First-principles data

r²SCAN run on orthorhombic Lu3NbN4 [No. 65] finished: mass per unit volume = 11.30 g cm⁻³, average nearest-neighbor distance = 2.280 Å, length of lattice vector a = 6.574 Å, lattice parameter b = 9.240 Å, c = 3.260 Å, ⟨d_NN⟩ (Lu site, 6-fold coordination) = 2.332 Å